Calculated properties

Task: estimate the r²SCAN+D3(BJ) result for ordered CuBr₁.₅Cl₀.₅ (Pm) (remark: doubtful).
Answer: shear modulus (VRH average) 11.22 GPa, modulus of elasticity (Hill average) 28.30 GPa, Poisson's ratio (Hill) 0.261, polycrystalline longitudinal sound velocity 2.757 km/s, transverse sound velocity vt of the polycrystalline aggregate 1.567 km/s and Debye temperature (elastic) 178.9 K